A neutral O vacancy (site 7 of 8) in Al2TaVO8 (Cm) (36-atom cell) was studied in HSE06+D3(BJ)-ATM, where its calculated gap between filled and empty levels equals 1.223 eV, its net spin moment of the cell equals 2 μB and its largest spin moment on one atom equals 0.755 μB.
Within DFT-HSE06, a neutral Be interstitial in wurtzite BeTe (P63mc) (48-atom cell) is found to have a calculated gap between filled and empty levels of 1.276 eV.